formula & symmetry & method & result \\
\hline
RhPd3Pt4 & #71 & r2SCAN & formation energy 0.03 eV per atom \\
Cs2Th(AsO4)2 & #141 & r2SCAN & bulk over shear modulus 2.57; longitudinal sound speed 4.56 km/s; transverse sound speed 2.31 km/s; mean sound speed 2.59 km/s; Debye temperature 287 K; minimum lattice thermal conductivity 0.71 W/(m K) \\
TlGeCl2F & #11 & HSE06 & calculated least direct gap 4.03 eV; calculated band gap with spin-orbit coupling 3.87 eV; calculated least direct gap with spin-orbit coupling 3.89 eV \\
CuZn3O(PO4)2 & C2/m & r2SCAN & mean Bader basin volume (Cu) 9.9 Å³; mean Bader basin volume (Zn) 10.0 Å³; mean Bader basin volume (P) 2.7 Å³; mean Bader basin volume (O) 13.4 Å³ \\
Hf2AuB2 & Cmmm & r2SCAN & mean interband ε2 from 800 to 2500 nm 19 \\
SiO2 & #72 & r2SCAN & hole mass (along c) 2.6 m_e; hole mass (along b) 5.2 m_e; hole mass (along a) 16 m_e \\
HfPdAs & #139 & r2SCAN & states at Fermi level with spin-orbit coupling 0.35 per eV per atom \\
Gd2ZnPo2O6(SO4)2 & #2 & r2SCAN & formation energy -2.02 eV per atom \\
Ba2Mg3Ga2 & #12 & r2SCAN & shear modulus 13.1 GPa; Young's modulus 34.3 GPa; Poisson ratio 0.31; density 3.83 g/cm³; hydrostatic bulk modulus 29.1 GPa; universal anisotropy index 6.4 \\
Y2PtCuAl4 & #38 & r2SCAN & electrons per atom (filled shells, Y 4d) 2.2; band centre from the Fermi level (filled shells, Y 4d) -2.45 eV; electrons per atom (filled shells, Pt 5d) 9.0; band centre from the Fermi level (filled shells, Pt 5d) -4.35 eV; electrons per atom (filled shells, Cu 3d) 9.7; band centre from the Fermi level (filled shells, Cu 3d) -3.85 eV \\
NiAuAl4 & P4/mmm & r2SCAN & plasma frequency 6.82 eV; rms Fermi velocity 9.27 ×10⁵ m/s; resistivity times mean free path 10.4 ×10⁻¹⁶ Ω m²; lowest plasma frequency 6.32 eV; highest plasma frequency 7.06 eV; resistivity times mean free path along best axis 9.75 ×10⁻¹⁶ Ω m² \\
WFe2B4 & #71 & r2SCAN & reflectance (450 nm) 50 %; reflectance (550 nm) 53 %; reflectance (633 nm) 54 %; reflectance (650 nm) 54 % \\
ScZr2Al & P4/mmm & r2SCAN & states at the Fermi level per eV per atom of its element (Sc 3d) 0.97; states at the Fermi level per eV per atom of its element (Zr 4d) 1.25; states at the Fermi level per eV per atom of its element (Al 3p) 0.15 \\
Hf2Ni2AlBi & #122 & r2SCAN & formation energy -0.53 eV per atom \\
La2SnAs & #63 & r²SCAN+rVV10 & elastic constant (C11) 104 GPa; elastic constant (C12) 38.5 GPa; elastic constant (C13) 57.3 GPa; elastic constant (C22) 127 GPa; elastic constant (C23) 27.0 GPa; elastic constant (C33) 107 GPa \\
Y4AgAu2 & #166 & r2SCAN & colour CIELAB (L*) 72; colour CIELAB (a*) 5; colour CIELAB (b*) 17; colour CIELAB (C*) 18 \\
YTiRuSi2 & #119 & r2SCAN & reflectance (450 nm) 48 %; reflectance (550 nm) 52 %; reflectance (633 nm) 53 %; reflectance (650 nm) 53 % \\
La3CuO & #63 & r2SCAN & formation energy -1.25 eV per atom \\
C12H4N2S2 & #2 & r²SCAN+rVV10 & electron mass (at 13° from [1−10]) 0.96 m_e; electron mass (at 25° from [110]) 2.1 m_e \\
Sc2ZrN3 & #164 & r2SCAN & wavelength (dip in reflectance) 570 nm; reflectance (dip in reflectance) 3 % \\
Co4Au2Si7 & #12 & r2SCAN & states at Fermi level with spin-orbit coupling 0.45 per eV per atom \\
ordered TaGa0.5Al0.5 & #63 & r2SCAN & resistivity times mean free path along worst axis 30.3 ×10⁻¹⁶ Ω m² \\
Rb3Pb2NpTe6 & #12 & r²SCAN+rVV10 & calculated band gap 0.00 eV \\
alpha-oxalic acid (C2H2O4) & - & r²SCAN+rVV10 & distance to the next valence band 0.03 eV \\